First-principles data

Q: What does PBEsol give for ordered Mg0.4Cd0.2Zn0.4S (I-4m2)?
A: The static relative permittivity is 8.2.

Task: estimate the PBEsol result for Rb2HfCl4Br2 (I4/mmm).
Answer: static relative permittivity 10.0